DFT results

1. Ti6Bi2N (P-3m1), (0001) face, 4.8 Å film: PBEsol+DMFT theoretical band gap 0.0 eV
2. MgSbSe2I (C2/m): hybrid DFT (HSE06) theoretical band gap 1.9 eV
3. strontium arsenide (Immm): mTASK theoretical band gap 2.5 eV
4. Mg3Pt7 (C2/m), (100) face, 20.8 Å film: HISS theoretical band gap 0.0 eV
5. PdZn3 (I4/mmm), (100) face, 7.5 Å film: hybrid DFT (HSE06) theoretical band gap 0.0 eV
6. CoAl6Ge2 (P-62m): SOGGA theoretical band gap 0.0 eV
7. scandium monotelluride (P6_3/mmc), (11-20) face, 10.2 Å film: DFT (PBEsol) theoretical band gap 0.0 eV
8. Ni3AlAg2Cu9 (Cm): hybrid DFT (HSE06) theoretical band gap 0.0 eV
9. boron monoselenide (Fmm2): GW (G₀W₀@r2SCAN) theoretical band gap 3.1 eV
10. Y3MnAl3Si2 (P-62m), (10-10) face, 11.8 Å film: hybrid DFT (HSE06) (remark: not the ground state) theoretical band gap 0.0 eV
11. AgSnSb (F-43m), (110) face, 4.8 Å film: TASK theoretical band gap 0.0 eV
12. AuCu2NiSn2 (C2/m): HSE03 theoretical band gap 0.0 eV
13. KLiO (Cmce): HISS theoretical band gap 4.8 eV
14. Ag4SbSe4 (C2/m), (110) face, 11.0 Å film: rMS-RPBEl theoretical band gap 0.0 eV
15. NbCr6Sn5Ge (P-6m2): DFT (r2SCAN) theoretical band gap 0.0 eV
16. Ga2SiS (I-42d), (110) face, 9.8 Å film: hybrid DFT (HSE06) theoretical band gap 1.5 eV